Simulation summary

AgZn2GaSe4 (space group Pm), Sn_{Ga} center, 1 in 4 by PET-OMat-S (machine-learned potential) → substitution energy 0.80 eV
ordered WSe1.5Te0.5 (space group P1) by r²SCAN+D3(BJ)-ATM → theoretical largest E_g near the Fermi energy 1.085 eV, theoretical HOMO-LUMO gap 1.085 eV
Co2AuSn (space group Pmmm), In_{Au} center, under +1% of biaxial strain in the (100) plane ({110} on the underlying tetragonal axes), 25% In by PBEsol+DMFT → maximum long-time d-shell magnetic moment in the paramagnetic phase 0.440 Bohr magnetons, largest instantaneous d-shell magnetic moment 1.449 Bohr magnetons
Mg3Au2In (space group Pmc21), neutral Va_{Au} center (next to 1 In and 8 Mg), 24-atom cell, from the pure elements by GGA-PBEsol → formation energy E_f 1.70 eV
Ti2GaC MAX phase, Bi_{Ti} center, 1 in 16 by SOGGA → mean density of states in a window of roughly ±0.4 eV centred on E_F 0.393 states/eV per atom
ordered Sn0.25Ge0.75 (space group Imm2) by r²SCAN+SOC → mean density of states in a window of roughly ±0.2 eV centred on E_F 0.031 states/eV per atom
TiFeSi (space group Pnma) by PBEsol+SOC → mean density of states in a window of roughly ±0.4 eV centred on E_F 0.569 states/eV per atom
Sc4CoNi3 (space group P4/mmm), (110) surface, 11.0 Å film by r²SCAN (remark: doubtful) → γ_surf 1.60 J/m2
InAl5P2Sb4 (space group Cm), Ga_{Al} center (site 2 of 5), 6.67% Ga by r²SCAN → theoretical largest E_g near the Fermi energy 0.573 eV, theoretical HOMO-LUMO gap 0.573 eV
HfNb2Ge (space group Cmcm) by r²SCAN+SOC (remark: doubtful: it includes the strain energy of another functional's geometry) → formation enthalpy -0.49 eV per atom
ordered Hf0.5Zr1.5C (space group P-3m1) by PET-OMAD-S (machine-learned potential) → formation enthalpy -0.69 eV per atom
orthorhombic lanthanum titanium trioxide by vdW-DF-C09 (remark: doubtful: the cells may be in different spin or electronic states, so their differences needn't come from the stated change) → mean density of states in a window of roughly ±0.4 eV centred on E_F 0.474 states/eV per atom
TaCuZn2 (space group P4/mmm), (110) surface, 5.9 Å film by HSE → WF 4.23 eV
Ag4CuAl3 (space group P2/m) by OFR2 → mean density of states in a window of roughly ±0.4 eV centred on E_F 0.260 states/eV per atom
La2CuZn4Al3 (space group P-4m2) by GGA-PBEsol → elastic stiffness coefficient c33 117.3 GPa, elastic stiffness coefficient c44 49.51 GPa, Poisson's ratio (Voigt–Reuss–Hill average) 0.281
LiNi2IO6 (space group R3), neutral Va_{O} center (4-fold site), 40-atom cell, from the pure elements by HSE (remark: doubtful: it includes the strain energy of another functional's geometry) → formation energy E_f 3.14 eV